First-principles data

Task: estimate the r²SCAN+rVV10 result for C_N(inner) in freestanding 1L WSi2N4 (remark: a shallow level, mostly set by the cell's size; depends on the cell's size; such values missed their lab check).
Answer: acceptor ionization energy (0/-1) 0.43 eV, (0/-1) defect level below the bottom of the conduction band 1.81 eV and ε(0/-1) − E_vac -4.78 eV

Task: estimate the r2SCAN result for a threefold-coordinated Si with two O and one Si neighbours and an unpaired dangling bond, near the SiO2/Si(001) interface (model 2) (0.9 Å into the amorphous SiO2 from interface 1, total charge +1, reaction: Si-F → bare Si + F in a nearby bond) (remark: one path at one site in one model; the bonds that change differ from those named; not checked against measurements).
Answer: EFS relative to neutral passivated site + hole at Si VBM 1.07 eV

Q: What does LAK on r²SCAN geometries give for F-43m GaAs containing 6.9×10²⁰ cm⁻³ of Sc_Ga defects (3.12% of Ga sites) (periodic array of neutral dopants, at the undoped r2SCAN lattice, no spin-orbit coupling) (remark: not checked against measurements)?
A: The free-carrier-to-dopant ratio n_free/N_dop (carriers in host bands) is 0.00.

Task: estimate the r²SCAN molecular dynamics result for the recoil ejection of SiCl(NH2) from the surface of rearranged form of amorphous Si3N4 with NH2 and NH, then modified (added HCl: 3.4 per nm²) (kick along the outward normal to the group SiCl(NH2) as a whole, which has 2 Si-N bonds to the surface and whose Si lies 1.89 Å below the highest atom, 1.16 nm² cell at 0 K, one trajectory after a recoil of 17.62 eV) (remark: a learned potential made the glass).
Answer: z(8.23 fs) − z(0) for SiCl(NH2) 0.520 Å, z(16.82 fs) − z(0) for SiCl(NH2) 1.01 Å, z(27.31 fs) − z(0) for SiCl(NH2) 1.51 Å, z(40.81 fs) − z(0) for SiCl(NH2) 2.02 Å, z(56.99 fs) − z(0) for SiCl(NH2) 2.52 Å and z(74.47 fs) − z(0) for SiCl(NH2) 3.03 Å

Task: estimate the r²SCAN+rVV10//rev-vdW-DF2 result for Ni–N bond scission of NiN* to Ni* + N* over the Al termination of Ni2Al3(10-11) (remark: the same calculation in rev-vdW-DF2 missed its lab check; the saddle has no imaginary mode on a rigid slab; the saddle is mainly another motion than the bond's breaking).
Answer: ETS − EIS, with the adsorbed reactant as initial state 0.02 eV

Task: estimate the PBEsol on HSE06 geometries result for a fluorine–magnesium defect pair (F(O)–Mg(Hf)) in HZO (HfZrO4) [Pc, #7] (polar orthorhombic phase, Hf and Zr in alternate (001) planes, charge 0, spin 1/2, on the O site with 1 Hf and 2 Zr at a mean 2.11 Å, about C1 symmetry, nucleus: Zr with 7 O at 2.01 to 2.27 Å, 2.27 Å from the atom with the most spin) (remark: this charge is never the stable one; the isotropic part is numerically unsure by about 3 MHz; the isotropic part lacks core polarization).
Answer: isotropic ⁹¹Zr HFCC 6.99 MHz

Task: estimate the RPBE//rev-vdW-DF2 result for SiH4* + Cl* → SiH3* + HCl* on Ni/Si-terminated NiSi(111) with 6.9 Cl/nm² precoverage (1.16 nm² cell) (remark: not checked against measurements; the layer rearranges into a higher form than its reference, and a lower one may exist).
Answer: energy change of the surface reaction, each species adsorbed on its own 0.07 eV

Q: What does HSE06 give for a substitutional osmium impurity at the hafnium site (Os(Hf)) in monoclinic hafnium oxide (charge -1, spin 1/2, about C1 symmetry, nucleus: Os with 6 O at 2.01 to 2.21 Å, part of the defect and with the most spin)?
A: The Voronoi atomic spin population ρ is 0.820 electrons, the PAW-sphere s spin population of the atom is 0.047 electrons, the atomic p spin population ρp (PAW sphere) is 0.006 electrons, the d-orbital spin population in the atom's PAW sphere is 0.797 electrons and the f-orbital spin population in the atom's PAW sphere is -0.003 electrons.

Q: What does PBEsol on rescaled r²SCAN geometries give for helium trapped by the titanium vacancy in titanium aluminum nitride (TiAlN2) [I4_1/amd, #141] (He next to 6 N, one Al atom moved from its own site to a site of Ti, including the vacancy's formation, He taken from He gas, removed Ti referred to the pure element) (remark: not checked against measurements)?
A: The solution energy without ZPE correction is 4.07 eV and the impurity solution energy after r2SCAN zero-point correction is 4.19 eV.

Task: estimate the r2SCAN result for W-for-Si substitution at the CSL interface of tetragonal MoSi2(110) and TiN(111) (Ti-terminated) (most stable site, one solute atom per 0.71 nm², matched at 4:9 surface cells, rotated by 0.1°, TiN strained by 0.9% and 0.6%) (remark: an idealized interface, with no sites tried inside the TiN).
Answer: W solute Voronoi volume 14.7 Å3

Q: What does ωB97M-V/C-PCM//B3LYP-D4 give for the aqueous cleavage of the Si-N bond of Si(OH)3-NHSiH3 (a cluster model of silicon nitride) by HF2⁻ (no further explicit waters, etchant at 1 mol/L, associative path) (remark: this method missed its lab check; with so few waters the separated reactants lie too high, so the etchant seems too reactive)?
A: The Gibbs energy ΔG of the post-reactive complex relative to the reactants at infinite separation (25 °C) is -39.1 kJ mol⁻¹.

Q: What does r²SCAN on r²SCAN+rVV10 geometries give for reacted EtOH (split into C2H5O (on Y) and H (on O)) on clean bixbyite Y2O3(111) surface (coverage 0.52 per nm²) (remark: other products may be lower)?
A: The change in vacuum level on adsorption (after minus before) is -0.30 eV.